Calculated properties

When Ga-site Sb in GaInO<sub>4</sub>Zn [R3m, No. 160] (ordered structure, neutral charge state) is calculated with DFT (PBEsol) (remark: its small supercell probably lowers the symmetry), the on-site spring constant k<sub>min</sub> of antimony in the most compliant direction is 17.9 eV/Å², the intermediate principal on-site spring constant k<sub>mid</sub> of antimony is 18.6 eV/Å² and the on-site force constant of Sb along the stiffest direction is 19.2 eV/Å². We ran DFT (PBEsol) on Sb on C's site in 3C-SiC [F-43m] (charge +1) and found that its on-site IFC of Sb (isotropic) is 26.2 eV/Å². We ran r2SCAN meta-GGA on Sb on Zr's site in monoclinic ZrO2 [P21/c] (charge +1) and found that its on-site spring constant k<sub>min</sub> of antimony in the most compliant direction is 26.0 eV/Å², its intermediate principal on-site spring constant k<sub>mid</sub> of antimony is 33.8 eV/Å² and its on-site force constant of Sb along the stiffest direction is 34.5 eV/Å². When Si-site Sb in β-N<sub>4</sub>Si<sub>3</sub> (charge state -1, Sb relaxed off-center, resembling an interstitial–vacancy pair) is calculated with r2SCAN meta-GGA, the on-site spring constant k<sub>min</sub> of antimony in the most compliant direction is 16.3 eV/Å², the intermediate principal on-site spring constant k<sub>mid</sub> of antimony is 19.7 eV/Å² and the on-site force constant of Sb along the stiffest direction is 31.0 eV/Å². We ran HSE06 hybrid DFT on Al-site Sb in zinc-blende AlAs (net charge +2 e) (remark: from a small supercell, whose images affect the defect strongly) and found that its on-site IFC of Sb (isotropic) is 12.3 eV/Å². We ran HSE06 hybrid DFT on Al-site Sb in B3 AlP (neutral charge state) (remark: from a small supercell, whose images affect the defect strongly; rough, as an atom is too loosely held to be harmonic; the force constants are rough) and found that its on-site IFC of Sb (isotropic) is 9.4 eV/Å². When Sb on Si's site in zinc-blende GeSi [F-43m] (ordered model, charge +1) is calculated with r2SCAN meta-GGA, the on-site IFC of Sb (isotropic) is 12.0 eV/Å². We ran r2SCAN meta-GGA on In-site Sb in zinc-blende AsIn (net charge +2 e) (remark: the host's gap nearly or wholly closes in this functional) and found that its on-site IFC of Sb (isotropic) is 9.9 eV/Å². When B-site Sb in zinc-blende BN (neutral charge state) is calculated with HSE06 hybrid DFT (remark: from a small supercell, whose images affect the defect strongly), the on-site spring constant k<sub>min</sub> of antimony in the most compliant direction is 36.4 eV/Å², the intermediate principal on-site spring constant k<sub>mid</sub> of antimony is 53.4 eV/Å² and the on-site force constant of Sb along the stiffest direction is 53.4 eV/Å². When Sb on Al's site in wurtzite AlN [P63mc] (charge -2) is calculated with DFT (PBEsol) (remark: from a small supercell, whose images affect the defect strongly), the on-site spring constant k<sub>min</sub> of antimony in the most compliant direction is 13.4 eV/Å², the intermediate principal on-site spring constant k<sub>mid</sub> of antimony is 14.2 eV/Å² and the on-site force constant of Sb along the stiffest direction is 14.5 eV/Å². When Ga-site Sb in wurtzite GaN [P6<sub>3</sub>mc, No. 186] (net charge +2 e) is calculated with DFT (PBEsol), the on-site spring constant k<sub>min</sub> of antimony in the most compliant direction is 28.8 eV/Å², the intermediate principal on-site spring constant k<sub>mid</sub> of antimony is 31.2 eV/Å² and the on-site force constant of Sb along the stiffest direction is 31.2 eV/Å². We ran DFT (PBEsol) on Sb on B's site in cubic BAs [F-43m] (charge +2) (remark: from a small supercell, whose images affect the defect strongly) and found that its on-site IFC of Sb (isotropic) is 18.8 eV/Å². When Sb on Ga's site in β-Ga2O3 [C2/m] (octahedral Ga site, charge +2) is calculated with DFT (PBEsol), the on-site spring constant k<sub>min</sub> of antimony in the most compliant direction is 30.3 eV/Å², the intermediate principal on-site spring constant k<sub>mid</sub> of antimony is 36.9 eV/Å² and the on-site force constant of Sb along the stiffest direction is 40.5 eV/Å². We ran DFT (PBEsol) on Ge-site Sb in rutile GeO<sub>2</sub> (net charge +1 e) and found that its on-site spring constant k<sub>min</sub> of antimony in the most compliant direction is 31.7 eV/Å², its intermediate principal on-site spring constant k<sub>mid</sub> of antimony is 36.9 eV/Å² and its on-site force constant of Sb along the stiffest direction is 51.9 eV/Å². When zinc-blende GaSb [F-43m, No. 216] is calculated with HSE06 hybrid DFT, the on-site IFC of Sb (isotropic) is 10.0 eV/Å². When Sb on Al's site in alpha-Al2O3 [R-3c] (charge -2, Sb relaxed off the site) is calculated with HSE06 hybrid DFT, the on-site spring constant k<sub>min</sub> of antimony in the most compliant direction is 16.9 eV/Å², the intermediate principal on-site spring constant k<sub>mid</sub> of antimony is 27.6 eV/Å² and the on-site force constant of Sb along the stiffest direction is 27.6 eV/Å². We ran DFT (PBEsol) on B-site Sb in zinc-blende BP (net charge +2 e) (remark: from a small supercell, whose images affect the defect strongly) and found that its on-site IFC of Sb (isotropic) is 22.6 eV/Å².